{"formula": "HfO2", "sg": "P42/nmc", "case": "Ba on Hf's site, with the pure elements as reservoirs", "xc": "r2SCAN with HSE06 band edges", "remark": "not checked against measurements", "formation energy with Fermi level in mid gap [eV]": 5.10, "most stable charge with Fermi level in mid gap [e]": -2}
{"formula": "wurtzite Al0.75Sc0.25N with Be on 2.08% of the cation sites and O on 2.08% of the anion sites", "case": "stress-free, one quasi-random Al35Sc12BeN47O cell, uniform polarization reversal through the layered hexagonal structure", "xc": "r2SCAN+rVV10", "volume per cation site (at the transition state) [Å³]": 21.24, "c/a ratio (at the transition state)": 1.287, "calculated band gap (at the transition state) [eV]": 2.30}